Crystal; Symmetry; Case; Method; Result
carbon; No. 227; substitutional sulfur impurity, charge +1, spin 1/2, about C3v symmetry, nucleus: C with 3 C at 1.52 to 1.54 Å and 1 S at 1.69 Å, 1.69 Å from the atom with the most spin, mean of 3 alike; PBEsol on HSE06 geometries; "A_iso(¹³C) 51.4 MHz; dipolar part of the ¹³C hyperfine interaction, (A∥ − A_iso)/2 4.81 MHz; spin-up minus spin-down electron count in the atom's Voronoi cell 0.051 electrons"
4H-SiC; P63mc; Ag on Si's site, 4H polytype, charge -1, spin 1, on the hexagonal site of Si, about C3v symmetry, nucleus: C with 3 Si at 1.80 to 1.81 Å and 1 Ag at 2.13 Å, 3.53 Å from the atom with the most spin; HSE06; "A_iso(¹³C) -3.77 MHz; dipolar part of the ¹³C hyperfine interaction, (A∥ − A_iso)/2 -0.75 MHz; spin-up minus spin-down electron count in the atom's Voronoi cell 0.021 electrons; atomic s spin population ρs (PAW sphere) -0.001 electrons; spin-up minus spin-down p occupation in the atom's PAW sphere 0.008 electrons"